Simulation summary

According to GGA-PBEsol, Mo3Ta2N5 (P-6m2) (remark: without LO-TO splitting) has a maximum zone-center phonon frequency (no LO-TO splitting) of 581 cm⁻¹. According to PET-OMat-S (machine-learned potential), CGeSi4 (Cm) (remark: without LO-TO splitting) has a maximum zone-center phonon frequency (no LO-TO splitting) of 711 cm⁻¹. According to r²SCAN+D4, Li4HF3 (Pm-3m) (+2.25% shear strain between [110] and [001]) (remark: without LO-TO splitting) has a maximum zone-center phonon frequency (no LO-TO splitting) of 994 cm⁻¹. At the r2SCAN meta-GGA level, SnTl2ZnAs4 (I-42m) (remark: without LO-TO splitting) shows a maximum zone-center phonon frequency (no LO-TO splitting) of 216 cm⁻¹. At the HSE06 hybrid DFT level, WO3 (P21/c) (+2.4% shear strain between [001] and [010]) (remark: without LO-TO splitting) shows a maximum zone-center phonon frequency (no LO-TO splitting) of 1110 cm⁻¹. According to GGA-PBEsol, Al2GaN3 (Imm2) (at 6 GPa) (remark: without LO-TO splitting) has a maximum zone-center phonon frequency (no LO-TO splitting) of 745 cm⁻¹. At the r2SCAN meta-GGA level, CdSn (Pm-3m) (remark: without LO-TO splitting) shows a maximum zone-center phonon frequency (no LO-TO splitting) of 79 cm⁻¹. According to PET-OMat-S (machine-learned potential), ordered In0.4Ga0.6As0.2P0.8 (Imm2) (remark: without LO-TO splitting) has a maximum zone-center phonon frequency (no LO-TO splitting) of 347 cm⁻¹.